Computed values

## amorphous indium zinc oxide with an atomic In:Zn ratio of 1:3, Zn atom (bonded to 4 O at 1.97 to 2.14 Å), melt-quench model no. 6, without defects
r2SCAN with semicore states results
remark: such values missed their lab check; a learned potential made the glass
⁶⁷Zn NMR quadrupolar coupling parameter C_Q: 19.0 MHz

## amorphous phase of In-Ga-Zn-O with 2:1:3 cation stoichiometry, Zn atom (bonded to 4 O and 1 H; to 5 O without the defect; 2.15 Å from the defect) at an O vacancy holding one H (charge -1; as H on metal; the missing O was bonded to 1 In and 3 Zn; nearest metals Zn at 2.0 Å, Zn at 2.2 Å, In at 2.2 Å, Zn at 2.4 Å and Zn at 3.2 Å)
LAK on r2SCAN geometries results
remark: such values missed their lab check; a learned potential made the glass; it may ionize in a larger cell; metals trap two of the electrons, and in HSE06 such forms are almost never as stable as charge +1
⁶⁷Zn NMR quadrupolar coupling parameter C_Q: -25.6 MHz

## amorphous gallium zinc oxide with an atomic Ga:Zn ratio of 1:5, Zn atom (bonded to 4 O and 1 H; to 4 O without the defect; 1.77 Å from the defect) at an O vacancy holding one H (charge -1; as H on metal; the missing O was bonded to 1 Ga and 3 Zn; nearest metals Ga at 1.7 Å, Zn at 1.8 Å, Zn at 2.3 Å, Zn at 2.6 Å and Zn at 3.1 Å)
HSE06 on r2SCAN geometries results
remark: such values missed their lab check; a learned potential made the glass; it may ionize in a larger cell; metals trap two of the electrons, and in HSE06 such forms are almost never as stable as charge +1; the sign means little, as η is near 1
⁶⁷Zn NMR quadrupolar coupling parameter C_Q: -24.3 MHz

## amorphous indium zinc oxide with an atomic In:Zn ratio of 1:5, Zn atom (neighbours O at 1.83, 1.89 and 1.94 Å; nearest metal Zn at 2.65 Å; 2.32 Å from the defect) at an O vacancy (charge +2; the missing O was bonded to 2 In and 2 Zn; nearest metals Zn at 2.3 Å, Zn at 2.4 Å, In at 2.4 Å, In at 2.7 Å and Zn at 2.9 Å)
LAK on r2SCAN geometries results
remark: such values missed their lab check; a learned potential made the glass
⁶⁷Zn NMR quadrupolar coupling parameter C_Q: 54.8 MHz
η (EFG): 0.46